Calculated properties

1. 4H-SiC (space group P63mc), B on Si's site next to vanadium (V, which isn't a vacancy) on Si's site, 4H polytype, charge 0, on the Si site with 4 C at 1.89 to 1.90 Å and the Si site with 4 C at 1.88 to 1.89 Å, atom: V with 4 C at 1.90 to 1.96 Å, part of the defect: HSE06 ΔSCF on r2SCAN geometries (remark: such values missed their lab check, which had only other elements) core-level shift of the V 2p binding energy, referenced to vanadium (V) substituting for Si in charge state +1 -0.47 eV